1. tetragonal CsAuGa2Al4 (P4/mmm, tetragonal), (100)-oriented surface: r2SCAN+rVV10 surface energy 0.7 J/m2
2. 1T'''-MoS2, (10-10)-oriented surface: r2SCAN+rVV10 surface energy 0.7 J/m2